r2SCAN+rVV10 run on monoclinic NaHg2F6 (C2/m) finished: calculated SOC-corrected band gap = 0.00 eV